Simulation summary

CaAg in Cmcm, No. 63, r2SCAN structure, axes a < c < b | r²SCAN + SOC + Boltzmann transport with a constant mean free path (remark: not checked against measurements) | orbital contribution to the transverse MR ratio (3-axis avg., B·λ = 100 T·nm) 1.8 % | orbital contribution to the transverse MR ratio (3-axis avg., B·λ = 1000 T·nm) 43 % | relative resistivity change from orbital motion in a longitudinal magnetic field, averaged over three axes at Bℓ = 100 T nm 0.55 % | relative resistivity change from orbital motion in a longitudinal magnetic field, averaged over three axes at Bℓ = 1000 T nm 12 %
α-Al2O3 in R-3c, As on O's site, with the pure elements as reservoirs | hybrid DFT (HSE06) (remark: an unsure finite-size correction; not checked against measurements) | E$_{f}$(q = +5, E$_{F}$ = E$_{VBM}$) -3.70 eV
the Al vacancy on Al/Ni-terminated CsCl-type NiAl(211), ideal cut | DFT (r2SCAN) (remark: this method missed its lab check on pure metals' adatoms) | energy barrier to migration parallel to [01$\bar{1}$] 1.31 eV | total activation energy of diffusion (E$_{form}$ + E$_{mig}$) in the [01$\bar{1}$] direction, stoichiometric crystal at 300 °C 1.98 eV
bare Si(100), with buckled dimers (p(2×2)), surface Si atom (bonded to 3 Si, and to Cl of the adsorbate; 0.3 Å below the adsorbate-free surface's top heavy atom; one of 3 alike) beside reacted InCl3 (split into In (on Si) and 3 × Cl (on Si)), coverage 0.85 per nm² | PBEsol ΔSCF on r²SCAN+rVV10 geometries (remark: its lab check passed, but had no case like this; other products may be lower) | E$_{B}$(Si 2p3/2) (adsorbate-free surface E$_{vac}$ = 0, calibrated to one experimental line) 105.18 eV | Si 2p3/2 relative binding energy (substrate line set to zero) 0.84 eV
baddeleyite-type hafnium dioxide, $\mathrm{Vac_{O}}$–$\mathrm{N_{O}}$ pair, charge +1, on the O site with 3 Hf at 2.04 to 2.14 Å and the O site with 4 Hf at 2.14 to 2.25 Å | DFT (r2SCAN) | q$_{Bader}$(O) averaged over 2 atoms 3.0 Å from the defect center -1.33 e | Bader charge of one Hf atom 3.2 Å from the defect center 2.63 e | Bader charge of one O atom 3.3 Å from the defect center -1.35 e | Bader charge of one Hf atom 3.3 Å from the defect center 2.59 e | Bader charge of one O atom 3.4 Å from the defect center -1.30 e | Bader charge of one O atom 3.9 Å from the defect center -1.34 e
clean CoSi$_{2}$(111) with the surface stacking sequence Si/Co/Si, O atom (in C3H5O; bonded to C, and to Si of the surface) of reacted EtCOOH (split into C3H5O (on Co and Si) and OH (on Si)), coverage 0.91 per nm² | r²SCAN on r²SCAN+rVV10 geometries (remark: other products may be lower) | ground-state partial charge on O from Bader analysis -1.33 e | final-state Bader charge of O, including the core-hole charge -0.83 e | adsorbate's uptake of Bader electrons in response to core ionisation (overstates the charge transfer) 0.71
the aqueous equilibrium [Si(OH)4] + C2H5NO2 ⇌ [Si(C2H4NO2)(OH)3] + H2O, ligand, in any protonation state: glycinate | ωB97M-V/SMD//B3LYP-D4 with 12 explicit outer waters plus a DLPNO-CCSD(T) correction found without them (remark: not checked against measurements, and ωB97M-V/SMD's mean absolute error on binding constants is 1.8 log units) | common logarithm of the reaction equilibrium constant at 25 °C -7.5
a (110) superlattice of perovskite SrTiO3 and BaZrO3, 3 and 1 cation planes in turn, stress-free, space group Pmc21, pseudocubic axes a ≤ b, single domain at 0 K and fixed strain | r²SCAN+rVV10 with PBEsol's Born charges and ε∞ (remark: this method missed its lab check; the cell is polar, so this may be a frozen ferroelectric's response; omits the quantum motion that keeps real SrTiO3 non-polar) | ⟨ε$_{s}$⟩ 92.4 | static ε$_{r}$ normal to the layers 94.1 | static dielectric tensor component ε$_{aa}$ 122 | static κ along the b axis 122 | static k value in the c direction 32.6
CH$_{3}$CH adsorbed on the Al-terminated Al$_{3}$Ti(110) surface | RPBE//rev-vdW-DF2 (remark: the same calculation in rev-vdW-DF2 missed its lab check) | formation energy ΔE$_{f}$ with respect to gaseous CH$_{4}$ and H$_{2}$ 2.25 eV
clean Co(0001), ordered monolayer of the thiol C2H6S (R-SH → RS* + ½ H2, R = ethyl), 3.81 molecules per nm², 1 per cell | BEEF-vdW on rev-vdW-DF2 geometries (remark: not checked against measurements) | reaction energy per molecule relative to the uncoated surface and gas-phase molecules (negative = favorable) -1.28 eV | work function of the bare surface 5.13 eV
LuSn2 in Cmcm, r2SCAN structure, axes c < a < b | LAK + Boltzmann transport with a constant mean free path (remark: not checked against measurements) | orbital contribution to the transverse MR ratio (3-axis avg., B·λ = 100 T·nm) 2.0 % | orbital contribution to the transverse MR ratio (3-axis avg., B·λ = 1000 T·nm) 46 % | relative resistivity change from orbital motion in a longitudinal magnetic field, averaged over three axes at Bℓ = 100 T nm 1.1 % | relative resistivity change from orbital motion in a longitudinal magnetic field, averaged over three axes at Bℓ = 1000 T nm 22 %
methylated amorphous SiO$_{2}$ with 2.8 × 10¹⁴ Si-CH$_{3}$/cm² and 1.4 × 10¹⁴ OH/cm² (SiOCH model), reaction OH* + HexSH → C6H13S* + H2O (HexSH = hexanethiol), 1.45 nm² cell, gas at 10 Pa | transition-state theory on HSE06-D3(BJ)//r²SCAN+rVV10 (remark: r2SCAN+rVV10 missed its lab check on sticking probabilities; one patch of a glass that a learned potential made; the slab may have a lower form) | common logarithm of the net per-site reaction rate in s⁻¹ at 150 °C, competition from other reactions ignored -11.3 | common logarithm of the net per-site reaction rate in s⁻¹ at 250 °C, competition from other reactions ignored -9.5 | common logarithm of the net per-site reaction rate in s⁻¹ at 350 °C, competition from other reactions ignored -8.2 | common logarithm of the net per-site reaction rate in s⁻¹ at 450 °C, competition from other reactions ignored -7.3
CF$_{2}$C(O)O(ads) on Ru(0001) | optB88-vdW//rev-vdW-DF2 (remark: the same calculation in rev-vdW-DF2 missed its lab check) | reaction energy of formation from gaseous H$_{2}$O, CH$_{4}$, HF and H$_{2}$ 3.15 eV
wurtzite gallium(III) nitride in P6$_{3}$mc, No. 186, $\mathrm{N_{Ga}}$, charge -1, spin 1/2, about Cs symmetry, nucleus: Ga with 4 N at 1.92 to 1.99 Å, 2.75 Å from the atom with the most spin, mean of 2 alike | hybrid DFT (HSE06) (remark: the isotropic part lacks core polarization) | gallium-69 hyperfine parameter along the principal axis of weakest coupling 165 MHz | gallium-69 hyperfine parameter along the principal axis of second-strongest coupling 166 MHz | ⁶⁹Ga principal hyperfine coupling constant (largest in magnitude) 196 MHz
gaseous SbMe, name: methylantimony | CCSD(T)//ωB97X-D3(BJ) (remark: not checked against measurements) | IP_vert 8.01 eV | ionization energy (adiabatic) 7.96 eV | vertical EA 0.92 eV | adiabatic electron affinity (AEA) 1.00 eV | anion vertical detachment energy 0.96 eV
amorphous Ga2O3, Ga atom (bonded to 4 O; 3.43 Å from the defect) at an O vacancy (charge +2; the missing O was bonded to 3 Ga; nearest metals Ga at 2.2 Å, Ga at 2.4 Å, Ga at 2.7 Å, Ga at 3.4 Å and Ga at 3.5 Å) | DFT (r2SCAN) (remark: not checked against measurements; a learned potential made the glass; without the cell's charged background, about 0.2 eV higher per unit of positive charge; with the core hole its sign may differ) | Ga 1s XPS binding energy shift (initial-state approximation) referenced to the mean of all Ga sites in the defect-free film 0.07 eV | Ga 1s binding energy shift in the initial-state approximation, relative to the same atom without the defect 0.13 eV
an isolated pair of neutral Cl and Ag atoms, lowest electronic state found, classical scattering by the repulsive part of the potential, by centre-of-mass energy | scalar-relativistic MP2 (remark: not checked against measurements) | diffusion cross-section Q⁽¹⁾ at E = 100 eV 3.81 Å² | diffusion cross-section Q⁽¹⁾ at E = 300 eV 2.38 Å² | diffusion cross-section Q⁽¹⁾ at E = 1000 eV 1.29 Å² | diffusion cross-section Q⁽¹⁾ at E = 3000 eV 0.627 Å²
amorphous InGaZnO4 of low density (4.75 g/cm³), In atom (with a share of the trapped electrons; neighbours O at 2.21, 2.24 and 2.26 Å; nearest metal Zn at 2.76 Å; 3.15 Å from the defect) at interstitial H (charge -1; as a hydroxyl; nearest metals In at 2.6 Å, Zn at 2.7 Å, In at 2.7 Å, Ga at 3.0 Å and Ga at 3.1 Å) | LAK on r²SCAN geometries (remark: such values missed their lab check, which had only other elements; a learned potential made the glass; metals trap two of the electrons, and in HSE06 such forms are almost never as stable as charge +1) | C_Q (e²qQ/h) of ¹¹⁵In -372 MHz | quadrupolar asymmetry 0.77
a free-standing (110) film of 5 cation layers cut from rock salt (Fm-3m) MgO, bare | one-shot HSE06 on r²SCAN+rVV10 orbitals and geometries (remark: not checked against measurements) | surface energy per unit area (mean of both faces) 2.4 J m⁻² | energy relative to the bulk rock salt (Fm-3m) phase 752.4 meV per cation
Al$_{2}$Lu in Fd$\bar{3}$m, No. 227, lutetium antisite on the aluminum site paired with aluminum interstitial, lowest such form found | RPBE + dilute-defect thermodynamics (remark: not checked against measurements) | Arrhenius formation energy at 300 °C at exact stoichiometry 4.48 eV | apparent defect formation energy at 300 °C, 0.2 at.% excess Al 5.45 eV | apparent defect formation energy at 300 °C, 0.2 at.% excess Lu 3.51 eV
Sn substituting for one Ir atom at a depth of 3.8 Å in Ir(100) | rev-vdW-DF2 (remark: this method missed its lab check on pure metals; the real surface reconstructs, unlike this one) | impurity formation energy E$_{form}$ for Sn in place of Ir, relative to the elemental solids α-Sn and Ir 0.70 eV
substoichiometric antipolar Pbca Hf$_{0.25}$Zr$_{0.75}$O$_{2}$ missing 4.69% of its oxygen atoms, with the vacancies uncompensated, stress-free, one quasi-random Zr24Hf8O61 cell | r²SCAN+rVV10 | mean q$_{B}$(Hf) 2.73 e | mean q$_{B}$(Zr) 2.53 e | mean q$_{B}$(O) -1.35 e
amorphous 1:1:2 indium-gallium-zinc oxide, Ga atom (bonded to 5 O; 3.00 Å from the defect) at interstitial H (charge +1; as a hydroxyl; nearest metals Zn at 2.6 Å, In at 2.6 Å, In at 2.8 Å, Zn at 2.8 Å and Ga at 3.0 Å) | LAK on r²SCAN geometries (remark: such values missed their lab check; a learned potential made the glass) | quadrupole interaction constant C_Q of the ⁷¹Ga nucleus -10.5 MHz
gas-phase reaction ZrF → Zr + F | a collision-limit estimate on ωB97M-V//PBE0-D3(BJ) (remark: not checked against measurements; a ground state's spin is unsure; spin-orbit coupling is treated only roughly) | log10 of the upper-bound first-order rate constant (s⁻¹) in the high-pressure limit at 200 °C -52.6 | log10 of the upper-bound first-order rate constant (s⁻¹) in the high-pressure limit at 300 °C -40.7 | log10 of the upper-bound first-order rate constant (s⁻¹) in the high-pressure limit at 400 °C -32.4
Mo(110)-(2×1) with 0.5 ML of O in threefold hollow sites, Cl atom (in Cl3Hf; bonded to Hf) of the adsorbed product of the step HfCl4 → HfCl3* + Cl*, coverage 0.89 per nm² | r²SCAN on r²SCAN+rVV10 geometries (remark: the product may have lower forms) | ground-state partial charge on Cl from Bader analysis -0.61 e | final-state Bader charge of Cl, including the core-hole charge 0.05 e | adsorbate's uptake of Bader electrons in response to core ionisation (overstates the charge transfer) 0.65
MFM capacitor at V = 0 (film: Pca21 Hf$_{0.5}$Zr$_{0.5}$O$_{2}$ (001), both electrodes: TiN (111) with Ti termination), 8 cation planes thick, ordered alloy, rock-salt TiN strained to fit the film, abrupt single-domain model, polarization counted from cubic fluorite, with 1/2 O added for each outermost cation at its top interface, polarized toward the top interface | r²SCAN+rVV10 (remark: not checked against measurements; the reference film became distorted at an interface; includes any change in the interface's reconstruction) | uncorrected oxygen incorporation energy at the stoichiometric interface with respect to O$_{2}$ at 0 K -5.46 eV per O added
Al(NMe2)3 adsorbed on bare Cu(111), coverage 0.67 per nm², intact | r²SCAN+rVV10 | surface distortion energy 0.23 eV | E(adsorbate in adsorbed geometry) − E(relaxed free adsorbate) 1.52 eV | adsorbate-surface interaction energy E$_{int}$ at the adsorbed geometry -3.84 eV | nonlocal correlation contribution to the adsorption energy (dispersion) -0.91 eV
hydroxylated monoclinic ZrO2(-111), with 4.5 bridging OH per nm², reaction O-H* + InMe3 → O-InMe2* + CH4 (first ligand exchange), 1.33 nm² cell | r²SCAN+rVV10 (remark: includes a rearrangement of the surface) | zero-point energy correction to the adsorption energy before reaction 0.07 eV
S substituting for O at the 180° domain wall on (010) in ferroelectric orthorhombic (Pca2_1) Hf$_{0.5}$Zr$_{0.5}$O$_{2}$, with the tetragonal pattern reversed and the polar layers in register, which is locally Pbca, cations ordered in planes that alternate along c, charge 0, defect at (0.25, 0.75, 0.25) of the non-polar parent's cell, 3-fold O site, one defect per 53 Å² of wall | LDA on r²SCAN+rVV10 geometries (remark: not checked against measurements) | binding energy of the defect to the domain wall, positive for attraction 0.059 eV | absolute difference in defect energy between the two domains 0.001 eV
AlN (aluminium nitride) in P6$_{3}$mc, No. 186, wurtzite structure, in shear on (0001) along [2-1-10], other stresses relaxed | RPBE (remark: the same calculation in r2SCAN missed its lab check) | theoretical shear strength at the first true-stress peak 18.2 GPa
TiO$_{2}$ with a rutile-type crystal structure, (001) film at -1% biaxial strain, space group P42/mnm, the ideal rutile cell's axes a ≤ b | DFT (PBEsol) (remark: the same calculation in PBEsol on the r2SCAN+rVV10 structure missed its lab check) | ε$_{∞}$,aa 7.46 | optical dielectric constant along the b axis 7.46 | high-frequency dielectric constant along c 8.78
reaction Ni(Me-amd)2* → Ni(CH3NC(CH3)NCH2)(Me-amd)* + H* on Ni-terminated δ-Ni2Si(100) (axes b < a < c), Me-amd: N,N'-dimethylacetamidinate | optB88-vdW//rev-vdW-DF2 (remark: this method puts whole depositions too far uphill) | ΔE$_{r}$ (each adsorbed species calculated separately) 0.25 eV